Simulation summary

r2SCAN+rVV10 gives the reaction O-H* + Ta(OEt)5 → O-Ta(OEt)4* + EtOH (first ligand exchange) on (101) face of α-cristobalite (SiO2) bearing 4.9 single silanols (≡Si–OH) per square nanometre (1.63 nm² cell) an energy of the slab's highest occupied state with respect to vacuum prior to reaction of -8.31 eV, a lowest unoccupied energy level of the starting slab with respect to vacuum of -1.60 eV and a μz(TS) − μz(initial surface) per cell with z pointing out of the surface of 0.61 e Å.

r2SCAN+rVV10 predicts that the etch step *TiF + HCl(g) → *TiF-Cl + H (on 1 O), where Cl is shared with Ti (HCl splitting its H-Cl bond) on fluorinated anatase TiO2(101), with 5.2 terminal F and 5.2 bridging F per nm² (at a site with one Ti that starts bonded to O at 1.86, O at 1.93, O at 1.93, O at 1.96, O at 2.00 and F at 1.98 Å, 1.16 nm² cell) has an energy of the highest occupied state of the initial slab, referenced to vacuum of -9.69 eV, a pre-reaction lowest unoccupied energy level of the slab with respect to vacuum of -6.76 eV and a change in the slab's outward dipole per simulation cell on going from the unreacted surface to the saddle point of -0.05 e Å.